Calculated properties

Crystal & Space group & System & Functional & Remark & Result \\
\hline
Si_Ga near the interface of the SiO2-capped polar faces of GaN & - & in GaN, 3.3 Å from interface 1 (GaN (0001), Ga face, against SiO2), 4 N neighbours & HISS & one site in one model; shallow levels aren't counted & stable charge with the Fermi level at the VBM of GaN 1 e; stable charge with the Fermi level at the CBM of GaN 0.00 e \\
hydrolytic cleavage of Si-O in SiH3-OH facilitated by H3PO4, in water & - & with 3 extra explicit water molecules and 1 M etchant, via an associative route & PBE0-D3(BJ)/SMD//B3LYP-D4 & this method missed its lab check; in ωB97M-V/SMD it lies below a neighboring minimum, so is no barrier from that side & Gibbs energy of the first transition state relative to the separated reactants (Si-O forms and H transfer, 25 °C) 46.1 kJ/mol; Gibbs energy of the second transition state relative to the separated reactants (Si-O breaks and H transfer, 25 °C) 46.3 kJ/mol \\
β-phase Si3N4 (0001) surface with areal densities of 6.0 NH2/nm² and 6.0 NH/nm² & - & band of the symmetric Mo-F stretch of F bonded to Mo (mixed with the motion of the slab's own bonds; one mode per cell) at the reacting site after the step N-H* + MoF6 → N-MoF5* + HF, 1.5 nm² surface cell & rev-vdW-DF2 & such values missed their lab check in r2SCAN+rVV10; other bonds also changed, which the equation doesn't show; the product may have lower forms; less sure, as it couples to atoms that were held & harmonic wavenumber 627 cm-1 \\
ZrSiO4 & I41/amd, No. 141 & N substituting for O adjacent to La substituting for Zr, charge 0, spin 1, about Cs symmetry, nucleus: O with 1 Si at 1.60 Å and 2 Zr at 2.14 to 2.27 Å, 2.69 Å from the atom with the most spin, mean of 2 alike & hybrid DFT (HSE06) & the ground state is unsure & principal ¹⁷O hyperfine value (smallest in size) 0.70 MHz; principal ¹⁷O hyperfine value (middle in size) 1.19 MHz; principal ¹⁷O hyperfine value (largest in size) -8.19 MHz; core-polarization part of the isotropic ¹⁷O hyperfine coupling 2.46 MHz \\
Al(N(CH3)2)3 adsorbed on Al/Sc-terminated Al3Sc(111) precovered with 15.3 Al per nm² & - & supercell area of 2.03 nm² & rev-vdW-DF2 & the surface itself rearranges & shortest bond from adsorbate Al to surface Al 2.74 Å; shortest bond from adsorbate N to surface Al 1.97 Å; longest Al-N bond length within the adsorbate 1.99 Å; longest C-N bond length within the adsorbate 1.49 Å \\
amorphous ternary oxide containing gallium and zinc in a mole ratio of 1 to 1 & - & Zn atom (bonded to 4 O at 1.95 to 2.01 Å) (the lower in coupling of 2 such), quenched, defect-free, sample ID 4 & LAK on r2SCAN geometries & such values missed their lab check; a learned potential made the glass; the sign means little, as η is near 1 & quadrupole coupling C_Q of ⁶⁷Zn -13.4 MHz \\
4H-SiC & - & Si vacancy adjacent to N substituting for C, hexagonal C site plus cubic (k) Si site, M(q = -1) = 2 μ_B, M(q = -2) = 1 μ_B & r2SCAN + one-dimensional multiphonon theory with HSE06 coupling & from an extrapolated curve; such values missed their lab check badly, and real capture can be far faster & direct multiphonon capture cross-section at 300 K (electron capture at charge -1) 5.5e-20 cm² \\
CHCHC_ads on rhodium (100) & - & - & rev-vdW-DF2 & - & shortest bond from adsorbate C to surface Rh 1.93 Å; longest C-C bond length within the adsorbate 1.44 Å; C-H bond length within the adsorbate 1.10 Å \\
non-crystalline HfO2 layer over a non-crystalline SiO2 underlayer & - & Hf atom (bonded to 6 O at 2.01 to 2.22 Å; 4.2 Å from the defect's centre; 1.5 Å into the amorphous HfO2 from the interface) at interstitial O (charge -2; 0.3 Å into the amorphous SiO2 from the interface) in a stack & r2SCAN ΔSCF on HSE06 geometries & atoms' shifts narrowly missed their lab check; one small model of the interface; includes a wider rearrangement of the stack; atoms move off their sites; the frozen core made Hf's shifts 21% too large in test molecules & core-level Hf 4f binding-energy shift (relative to the mean line inside the amorphous HfO2 without the defect) -0.48 eV \\
interstitial oxygen in amorphous indium gallium zinc oxide (In:Ga:Zn = 4:1:1) & - & at a site where it rests at charge 0 as a peroxide ion, with O bonded to Ga at 2.00 Å, In at 2.26 Å, Zn at 2.30 Å, and O bonded to Zn at 1.99 Å, Ga at 2.03 Å, In at 2.28 Å, Fermi level at the conduction band minimum, against ½O2 & HISS & a learned potential made the glass; not checked against measurements, and a related check on crystals missed; a single hole may be bound too weakly; one site in one model; includes a lasting rearrangement of the glass & formation energy (charge -1) -0.63 eV \\
Y-doped polar orthorhombic Hf0.25Zr0.75O2 (Pca2₁) with Y on 12.5% of cation sites and charge-compensating vacancies on 3.12% of O sites & - & 0 GPa, one Zr21Hf7Y4O62 quasirandom supercell, lowest of the unconstrained ferroelectric switching paths found, 32 formula units & DFT (r2SCAN) & not checked against measurements; a more distorted form of the stress-free polar phase is lower & switching barrier 11.5 meV per formula unit \\
reaction Ru(Me-amd)2(CO)2* → Ru(Me-amd)(CO)2* + Me-amd* on Ru(0001) precovered with 10.1 H per nm² & - & 1.59 nm² cell, Me-amd: N,N'-dimethylacetamidinate & optB88-vdW//rev-vdW-DF2 & the same calculation in rev-vdW-DF2 missed its lab check on clean surfaces' barriers; the search may have missed a lower arrangement of the layer; the clean surface was searched harder than the layer; it binds differently on the clean surface & energy of the transition state less that on the clean surface, both relative to the gas 1.16 eV \\
fluorinated monoclinic HfO2(001), with 7.6 bridging F per nm² & - & C atom (in C4F5; bonded to 2 C, and to O of the surface) of reacted hexafluorobutadiene (split into C4F5 (on Hf and O) and F (on Hf)), coverage 0.95 per nm² & r2SCAN+rVV10 & one of several forms of this termination; the surface is metastable, as it has a lower form; other products may be lower & shortest bond length C-C 1.34 Å; longest bond length C-C 1.43 Å; bond length C-O (to the surface) 1.38 Å; height above the adsorbate-free surface's top heavy atom 1.2 Å \\
c-In2O3 & - & Ga substituting for In adjacent to Ga substituting for In, charge +1, spin 1/2, on the In site with 6 O at a mean 2.18 Å and the In site with 6 O at a mean 2.19 Å, about C1 symmetry, nucleus: Ga with 5 O at 1.90 to 2.06 Å, part of the defect, 2.75 Å from the atom with the most spin & PBEsol on HSE06 geometries & the sign means little, as η is near 1 & quadrupole coupling eQVzz/h of ⁶⁹Ga 13.1 MHz \\
O/H:Ge(100)-(2×1) (one H on every dimer atom, 3.1 O nm⁻²) & - & reaction 1/2 O2(g) → O(surface), 1.28 nm² supercell & RPBE//r2SCAN+rVV10 & r2SCAN+rVV10 missed its lab check on metals; a rebuilt layer, which a real surface needn't reach & mean reaction energy (from zero up to this coverage) -2.36 eV; mean reaction energy (from 1.6 per nm² up to this coverage) -2.48 eV \\
HfC & Fm-3m, No. 225 & Na diffusing interstitially & PBEsol on r2SCAN geometries & not checked against measurements & migration barrier (in all three dimensions) 1.19 eV; solution energy at the highest saddle (against bulk Na) 10.17 eV \\